Computed values

| formula | space group | system | method | remark | result |
|---|---|---|---|---|---|
| beta-Si3N4 | P63/m | Mg on Si's site next to P on Si's site, charge +1, spin 1, about C1 symmetry, nucleus: Si with 4 N at 1.72 to 1.74 Å, 1.74 Å from the atom with the most spin | HSE06 | the isotropic part lacks core polarization | ²⁹Si a_iso 15.1 MHz; anisotropic ²⁹Si hyperfine constant b (A∥ = a + 2b) -0.18 MHz |
| the reactant complex of the gas-phase protolysis Mo((CH3)3CN)2Cl2 + HCOOH → Mo((CH3)3CN)2(HCOO)Cl + HCl | - | singlet | ωB97X-D3(BJ) | - | S − ΣS(free reactants) at 298 K, 1 bar -173.5 J/(mol K); sum of Hirshfeld charges on the atoms of the first reactant -0.09 e |
| the gas-phase protolysis Pt(MeCp)(CH3)2Cl + HCl → Pt(MeCp)(CH3)Cl2 + CH4 | - | - | PBE0-D3(BJ)//ωB97X-D3(BJ) | the same calculation in ωB97M-V missed its lab check on activation energies | singlet TS enthalpy at 298 K with respect to the isolated reactants (step 1 of 2) 111.0 kJ/mol |
| In-Ga-Zn oxide (amorphous, 5:1:3 metal atomic ratio) | - | In atom (with a share of the trapped electrons; neighbours O at 2.15, 2.18, 2.18 and 2.22 Å; nearest metal In at 2.90 Å; 1.77 Å from the defect) at an O vacancy holding one H (charge -1; as H on metal; the missing O was bonded to 4 In; nearest metals In at 1.7 Å, In at 1.8 Å, In at 2.2 Å, In at 2.4 Å and Zn at 3.2 Å) | LAK ΔSCF on r2SCAN geometries | not checked against measurements; a learned potential made the glass; it may ionize in a larger cell; metals trap two of the electrons, and in HSE06 such forms are almost never as stable as charge +1; without the cell's charged background, about 0.2 eV higher per unit of positive charge | In 3d XPS binding energy shift vs. the mean over In atoms in the defect-free film -0.30 eV |